First-principles data

monoclinic HfO2 [P21/c], Ti on Hf's site next to a vacancy of O, on the O site with 3 Hf neighbours at a mean 2.08 Å, net spin 0 μB at charge +2 and 1 μB at charge +1 | HSE06 | trap level E_t − E_v (+/2+) 3.09 eV | trap depth E_c − E_t (+/2+) 2.63 eV